DFT results

Pd₉V₂Ti (space group P3̄m1, No. 164) by DFT-r2SCAN => mass density 10.44 g/cm3, decomposition energy (negative if stable) 4 meV per atom, cohesive energy of the solid 4.64 eV/atom, density of states at the Fermi level 0.57 per eV per atom
VMg₂O₃ (space group P2₁/m, No. 11) by r²SCAN+U => mass density 4.27 g/cm3, decomposition energy (negative if stable) 3 meV per atom